SiH3Br_ads on molybdenum (111)
functional: detailed balance with unit sticking on r²SCAN+rVV10//rev-vdW-DF2
remark: the same calculation in rev-vdW-DF2 missed its lab check on binding energies
log10 of the desorption rate constant in s⁻¹ (200 °C): -8.9
log10 of the desorption rate constant in s⁻¹ (300 °C): -4.6
log10 of the desorption rate constant in s⁻¹ (400 °C): -1.6

CH3C(CH2)CH3_ads on ruthenium (10-15)
functional: detailed balance with unit sticking on rev-vdW-DF2
remark: this method missed its lab check on binding energies
log10 of the desorption rate constant in s⁻¹ (200 °C): -1.9
log10 of the desorption rate constant in s⁻¹ (300 °C): 1.3
log10 of the desorption rate constant in s⁻¹ (400 °C): 3.6